LAK predicts that Si2CGe(110) surface in No. 122 (8.8 Å film) (remark: doubtful: it includes the strain energy of another functional's geometry) has a surface energy of 1.57 J m⁻².
GGA-PBE gives the (010) surface of TiSiO4 in Cmmm (6.4 Å film) a surface energy of 0.65 J m⁻².
MACE-MPA-0 (machine-learned potential) predicts that the (11-20) surface of CuCrS2 in R3m (5.3 Å film) has a surface energy of 0.53 J m⁻².
MEAM (force field) predicts that gamma′-TiCo3(111) surface (6.1 Å film) has a surface energy of 2.38 J m⁻².
GGA-PBE gives the (101) face of NiIn2 intermetallic in No. 140 (6.3 Å film) a surface energy of 0.69 J m⁻².
PW91 predicts that the (11-20) surface of C3Si in R3m (8.5 Å film) (remark: doubtful: it includes the strain energy of another functional's geometry) has a surface energy of 2.25 J m⁻².
r²SCAN predicts that the (11-20) face of copper indium oxide (CuInO2) in No. 160 (7.0 Å film) (remark: doubtful: it includes the strain energy of another functional's geometry) has a surface energy of 0.77 J m⁻².
MEAM (force field) predicts that the (11-20) face of Fe3Co2Ni intermetallic in No. 164 (6.0 Å film) has a surface energy of 2.23 J m⁻².
r²SCAN gives the (100) surface of CuBiOTe in P4/nmm (8.1 Å film) (remark: doubtful: it includes the strain energy of another functional's geometry) a surface energy of 0.33 J m⁻².
GGA-PBE gives NiCo2SiGe(11-20) surface in No. 187 (3.8 Å film) a surface energy of 1.50 J m⁻².
DFT-LDA gives the (100) face of cobalt nickel silicide (Co3Ni2Si10) in No. 12 (10.9 Å film) a surface energy of 2.25 J m⁻².
PET-OMAD-S (machine-learned potential) gives PbSi2Ge3(100) surface in No. 119 (4.1 Å film) a surface energy of 0.72 J m⁻².
DFT-LDA predicts that the (010) face of tungsten molybdenum silicide (WMoSi4) in No. 65 (11.7 Å film) has a surface energy of 2.79 J m⁻².
PW91 gives the (100) surface of epsilon-Cu3Sn in Pmmn (8.4 Å film) (remark: doubtful: it includes the strain energy of another functional's geometry) a surface energy of 0.68 J m⁻².
GGA-PBE gives BVS4(100) surface in No. 82 (5.1 Å film) (remark: doubtful: it includes the strain energy of another functional's geometry) a surface energy of -0.08 J m⁻².
SevenNet-l3i5+D3(BJ) (machine-learned potential) gives β-Ge3N4(0001) surface in No. 176 (4.6 Å film) a surface energy of 2.33 J m⁻².